Simulation summary

Mn3Ni (space group #139), (100) face, slab thickness = 3.5 Å
functional: HISS
remark: doubtful
density of states within about 0.2 eV of the Fermi level: 0.273 states/eV per atom
spin polarisation near the Fermi level: -5.07 %